First-principles data

Calculations on the (011) surface of gasparite-(La) (LaAsO₄) with r2SCAN yield an ionization energy of 7.4 eV. Calculations on a quartz-type BPO₄(10-10) slab with r2SCAN yield an ionization energy of 9.4 eV. With r2SCAN, we obtain for a Cs₂Li₂TiO₄(101) slab (space group P-1) an ionization energy of 3.9 eV. Calculations on a ZnAl₂O₄ spinel(100) slab with r2SCAN yield an ionization energy of 6.1 eV. Calculations on a Sc₂GeO₅(100) slab (space group C2/c) with r2SCAN+rVV10 yield an ionization energy of 6.8 eV. With r2SCAN, we obtain for a CaScAlSiO₆(011) slab (space group P2₁/c) an ionization energy of 6.8 eV. Calculations on a CuAl₃Sb₂Se₂(001) slab (space group P-4m2) with r2SCAN yield an ionization energy of 5.5 eV. With r2SCAN+rVV10, we obtain for a LaHI₂(0001) slab (space group P6₃/mmc) an ionization energy of 6.7 eV. With r2SCAN+rVV10, we obtain for a wurtzite-stannite Cu₂ZnSiS₄(010) slab an ionization energy of 5.1 eV. With r2SCAN, we obtain for a wurtzite BP(10-10) slab an ionization energy of 5.0 eV. With r2SCAN+rVV10, we obtain for a Tl₂Te₃(10-1) slab (space group C2/c) an ionization energy of 4.8 eV. With r2SCAN+U, we obtain for an orthorhombic GdCrO₃(121) slab an ionization energy of 5.4 eV. Calculations on a SrCd₂O₃(103) slab (space group Immm) with r2SCAN yield an ionization energy of 4.3 eV. With r2SCAN+rVV10, we obtain for a ThTa₂O₇(110) slab (space group Imma) an ionization energy of 7.0 eV. Calculations on a CaTa₂O₆(010) slab (space group Pbcn) with r2SCAN yield an ionization energy of 7.5 eV. Calculations on the (110) surface of MgZnS2 (space group Pna21) with r2SCAN+rVV10 yield an ionization energy of 6.7 eV. Calculations on the (100) surface of Li2GeSe3 (space group Cmc21) with r2SCAN yield an ionization energy of 5.9 eV. With r2SCAN+rVV10, we obtain for a Ba₅Sb₂O₂(100) slab (space group Ima2) an ionization energy of 2.0 eV. Calculations on a K₄BeAs₂(0001) slab (space group R-3m) with r2SCAN yield an ionization energy of 2.5 eV. Calculations on the (010) surface of BeSiAsP (space group Cc) with r2SCAN yield an ionization energy of 5.6 eV. With r2SCAN+rVV10, we obtain for an In₄SnTe₇(100) slab (space group Pmn2₁) an ionization energy of 5.3 eV. With r2SCAN, we obtain for a chalcopyrite CuBSe₂(110) slab an ionization energy of 5.3 eV. With r2SCAN, we obtain for a chalcopyrite LiInTe₂(110) slab (space group I-42d) an ionization energy of 5.8 eV. With r2SCAN, we obtain for a BaLa₂O₄(100) slab (space group Cmce) an ionization energy of 4.5 eV.